First-principles data

At the PBE0-1/3 level, Ga<sub>2</sub>Al<sub>4</sub>P<sub>3</sub>Sb<sub>3</sub> [P-4m2] (P-4m2 atomic arrangement with 44% mixed pairs) (remark: doubtful: it includes the strain energy of another functional's geometry) shows a relative energy taking the P-4m2 atomic ordering with 22% unlike-species pairs as zero of 0.523 meV atom⁻¹.

According to Stillinger-Weber (force field), Hg<sub>3</sub>S<sub>2</sub>Se [I-4m2] has a relative energy taking the P-4m2 atomic ordering with 22% unlike-species pairs as zero of -0.183 meV atom⁻¹.